DFT results

| Formula | System | Method | Remark | IR intensity per cell summed over both in-plane directions [km/mol] |
|---|---|---|---|---|
| SiO2(101) (α-cristobalite, 4.9 single silanols/nm²) | band of the O-H stretch of weakly hydrogen-bonded OH bonded to Si (the lower in wavenumber of 2 such; 2 modes per cell) at the reacting site before the step O-H* + MoCl5 → O-MoCl4* + HCl, 1.6 nm² cell | DFT-PBEsol | not checked against measurements; rough, from few k-points | 1100 |